Simulation summary

According to LAK on r2SCAN geometries, a Zn atom (neighbours O at 1.89, 1.89 and 1.94 Å; nearest metal Zn at 2.94 Å; 2.18 Å from the defect) at an O vacancy (charge +1; the missing O was bonded to 1 In, 1 Ga and 1 Zn; nearest metals Ga at 2.0 Å, Zn at 2.2 Å, In at 2.3 Å, In at 2.9 Å and Zn at 3.2 Å) in amorphous mixed oxide of indium, gallium and zinc in the atomic proportions 2:1:3 (remark: a learned potential made the glass; this form is never the stable one in HSE06) has a net s spin on the atom (in its PAW sphere) of 0.002 electrons, a net p spin on the atom (in its PAW sphere) of 0.010 electrons and a net d spin on the atom (in its PAW sphere) of 0.011 electrons.

According to r2SCAN+rVV10, a Pca2_1 HfO2 (111) slab in vacuum (8 cation layers) (polarization along c, 1 OH⁻ adsorbed on the positive surface and 1 H⁺ on the negative surface per 45 Å² cell) (remark: not checked against measurements) has a mean bond length in cation layer 7 (counted from the polarization's positive face) of 2.130 Å and a mean bond length in cation layer 8 (counted from the polarization's positive face) of 2.110 Å.